[DFT-r2SCAN] rhombohedral AuIrBa2 [R3m], +1.2% (0001) biaxial strain: Fermi-surface average of vF = 2.228 10⁵ m/s, strain-induced change in total energy = 2.652 meV per atom, mean in-plane normal stress in the tension-positive convention = 1.072 GPa
[DFT-PBEsol] rhombohedral DyCsO2 [R-3m]: Fermi-surface average of vF = 0.450 10⁵ m/s, spin polarization near EF = -99.99 %, largest single-site spin moment (m_max) = 4.806 μB